r²SCAN gives tetragonal CoCuLaSi₂ (P4/nmm, tetragonal) an atomic volume of 16 Å3/atom. MACE-MPA-0 (machine-learned potential) gives orthorhombic Ge₂LuMn₂Ru₂ScSi₂ (C222, orthorhombic) ((1+1) SL) an atomic volume of 16 Å3/atom. SOGGA gives monoclinic CdPb₂Se₄Sn (P2/m, monoclinic) an atomic volume of 26 Å3/atom. DFT-LDA gives cubic Al₂Ni (Fm-3m, cubic) an atomic volume of 14 Å3/atom. SevenNet-l3i5 (machine-learned potential) gives hexagonal B₂C₂LiNa (P-6m2, hexagonal) ((4+4) SL) an atomic volume of 9 Å3/atom. rVV10 gives rhombohedral S₄TaW (R3m, rhombohedral) ((1+1) SL) an atomic volume of 19 Å3/atom. GGA-PBEsol predicts that delafossite AgO₂Sc has an atomic volume of 14 Å3/atom. PET-OMat-S (machine-learned potential) gives LiNaTa2Se6 (Amm2) (remark: doubtful: it relaxed to a cell whose proportions differ from the given one's by over 8%) an atomic volume of 38 Å3/atom.